Calculated properties

crystal, symmetry, system, functional, remark, result
"clean NiSi(010) (Pnma setting, b the shortest axis)", -, "Al atom (in AlCl2; bonded to 2 Cl, and to 2 Si of the surface) of reacted AlMeCl2 (split into AlCl2 (on Ni and Si) and CH3 (on Si)), adsorbed at an areal density of 0.89/nm²", RPBE ΔSCF on r²SCAN+rVV10 geometries, "not checked against measurements; the thin slab distorts; the surface is metastable, as it has a lower form; other products may be lower", "core-level Al 2p3/2 binding-energy shift (relative to Al bonded to C and 2 Cl in gaseous AlMeCl2, after adding the adsorbate-free surface's work function) -3.74 eV"
amorphous Ga-Zn-O with Ga:Zn = 1:2, -, "Ga atom (bonded to 5 O; 3.99 Å from the defect) at an O vacancy holding one H (charge +1; as H on metal; the missing O was bonded to 2 Ga and 1 Zn; nearest metals Ga at 1.8 Å, Zn at 1.9 Å, Zn at 2.5 Å, Ga at 3.2 Å and Zn at 3.6 Å)", r²SCAN, "such values missed their lab check; a learned potential made the glass; includes a lasting rearrangement of the glass; the sign means little, as η is near 1", ⁷¹Ga quadrupolar coupling constant C_Q -30.9 MHz; electric field gradient asymmetry parameter 0.91
diamond cubic Si, Fd-3m, "Ta_Si, charge state +1, off-center Ta, free-carrier scattering neglected, defect concentration 1×10²⁰ cm⁻³", r²SCAN + T-matrix and Boltzmann transport, this method missed its lab check on dopants that give free carriers, phonon thermal conductivity kph at 300 K for a Casimir length of 20 nm 11.3 W/(m·K); phonon thermal conductivity kph at 300 K for a Casimir length of 100 nm 18.4 W/(m·K); phonon thermal conductivity kph at 300 K for a Casimir length of 1000 nm 24.6 W/(m·K)
"unsupported orthorhombic TiO2(110) film (α-PbO2 type, Pbcn, 3 cation layers)", -, "Miller indices referred to a 4.5 × 5.5 × 4.9 Å cell, clean surface", r²SCAN on r²SCAN+rVV10 geometries, not checked against measurements, specific surface energy (mean of both faces) 1.13 J m-2; absolute vacuum-level difference between the two surfaces 0.00 eV
B2 PdCu, Pm-3m, "monocrystalline with (110) top facet, current flow in the plane of that facet and normal to [001], zero surface specularity", r²SCAN + a Boltzmann size-effect model, not checked against measurements; its bulk resistivity comes from a calculation that missed its lab check, 295 K resistivity of a 5 nm-thick film 7.40 uOhm cm; 295 K resistivity of a 10 nm-thick film 5.73 uOhm cm; 295 K resistivity of a 20 nm-thick film 4.77 uOhm cm
zincblende GaSb, F-43m, C_Sb, DD-RSH-CAM + a hydrogenic model with r²SCAN's band mass, "an unsure finite-size correction; spin-orbit coupling matters here, and is left out; this method missed its lab check", (0/-1) level relative to the valence band maximum 0.02 eV; (0/-1) level's depth below the conduction band minimum 1.00 eV
amorphous Ga2O3, -, "Ga atom (neighbours O at 1.91, 1.92, 1.94, 2.04 and 2.10 Å; nearest metal Ga at 2.98 Å; 4.47 Å from the defect) at an O vacancy (charge +1; the missing O was bonded to 3 Ga; nearest metals Ga at 1.7 Å, Ga at 2.0 Å, Ga at 2.8 Å, Ga at 3.1 Å and Ga at 3.4 Å)", r²SCAN, not checked against measurements; a learned potential made the glass; it may ionize in a larger cell; this method's Ga and In couplings were 30 to 70% too small in two measured radicals; the isotropic part lacks core polarization; this form is never the stable one in HSE06, Fermi contact term of the ⁶⁹Ga nucleus 490 MHz; ⁶⁹Ga principal hyperfine coupling (smallest in magnitude) 481 MHz; principal ⁶⁹Ga hyperfine coupling constant of intermediate magnitude 481 MHz; largest-magnitude ⁶⁹Ga A-tensor principal component 508 MHz
gas-phase dissociative ionization e⁻ + Zr(MeCp) → Zr + MeCp⁺ + 2 e⁻, -, -, r²SCAN-D4//ωB97X-D3(BJ), not checked against measurements; a ground state's spin is unsure; an atom's spin-orbit lowering may be too small, thermodynamic threshold (T = 0 K) 12.04 eV
amorphous SiO2 surface with a Si-CH3 density of 4.1 nm⁻², -, "reaction Hf(MeCp)2Me(OMe) → Hf(MeCp)2(OMe)* + Me* (opening one of the surface's Si-O bonds; Hf(MeCp)2Me(OMe) = methoxo(methyl)bis(methylcyclopentadienyl)hafnium), lateral cell area: 1.45 nm²", optB88-vdW//r²SCAN+rVV10, r2SCAN+rVV10 missed its lab check on barriers; a lower path may exist; may include the release of crowding strain; one patch of a glass that a learned potential made; the slab may have a lower form, activation barrier relative to the adsorbed state 2.06 eV; ΔETS (vs. separated reactants) 1.09 eV
ZnO in the wurtzite structure with 6.25% of its O atoms removed without charge compensation, -, "stress: 0, cell: Zn48O45, polarization switching: homogeneous, path: via layered hexagonal", GGA-PBEsol, not checked against measurements, "switching barrier Eb 133.1 meV per formula unit; ΔE(reversed − initial), same dopant site occupancy 0.0 meV per formula unit; switched charge density along c divided by two (Ps) 87.1 μC/cm²"
ordered Ga0.125Al0.875N, Cm, "As_Ga, alloy with ordered site occupancies", r²SCAN, -, "shortest As–N separation, defect charge 0 1.93 Å; arsenic displacement from the lattice site in the 0 charge state 0.00 Å; shortest As–N separation, defect charge -1 1.95 Å; arsenic displacement from the lattice site in the -1 charge state 0.37 Å; shortest As–N separation, defect charge -2 2.00 Å; arsenic displacement from the lattice site in the -2 charge state 0.54 Å"
gas-phase reaction TeMe(OiPr) → TeMe + OiPr, -, -, a collision-limit estimate on PBE0-D3(BJ), not checked against measurements; spin-orbit coupling is treated only roughly, "maximum possible log10 k∞ at 200 °C, k∞ in s⁻¹ -4.2; maximum possible log10 k∞ at 300 °C, k∞ in s⁻¹ -0.2; maximum possible log10 k∞ at 400 °C, k∞ in s⁻¹ 2.6"
interfacial Cl at coincident Cu(111)/Ti(0001), -, "Γ = 1/0.66 atoms/nm², 4:3 interface supercell, twisted by 30°, Ti lattice strained -0.6% and -0.6%", GGA-PBEsol, "the same calculation in r2SCAN missed its lab check; an idealized interface, with no sites tried inside the Ti; a lower, rearranged form isn't counted; the conductor would break within itself first", "Δ(2γ_int) per solute atom in the Rice-Wang model, solute on the Ti fracture surface (negative = embrittling) -3.93 eV"
the reaction SiBrI3* → SiI3* + Br* on Si-terminated NbSi2(10-12), -, -, rev-vdW-DF2, not checked against measurements, ΔEr (each adsorbed species calculated separately) -1.54 eV
amorphous In-Ga-Zn oxide (In:Ga:Zn = 5:1:6), -, "O atom (bonded to 1 In and 3 Zn; 3.01 Å from the defect) at interstitial H (charge -1; as a hydroxyl; nearest metals Zn at 2.3 Å, Zn at 2.4 Å, Zn at 2.8 Å, Zn at 2.8 Å and In at 2.8 Å)", HSE06 on r²SCAN geometries, "such values missed their lab check; a learned potential made the glass; it may ionize in a larger cell; metals trap two of the electrons, and in HSE06 such forms are almost never as stable as charge +1; includes a lasting rearrangement of the glass; the sign means little, as η is near 1", ¹⁷O quadrupolar coupling constant C_Q -2.81 MHz
"polar orthorhombic Pca21 phase of HfO2 in which yttrium replaces 12.5% of the cations, filling consecutive cation planes normal to c one at a time, and 3.12% of the oxygen atoms are removed for charge balance", -, "no applied stress or strain, modeled with a Hf28Y4O62 cell", HSE, a more distorted form of the stress-free polar phase is lower, "⟨ε^S⟩, static relative permittivity 21.1; long-axis (a) static dielectric constant, strain-clamped 18.5; ε22^S (static) 21.8; static k value along the polar c axis at fixed strain 23.1"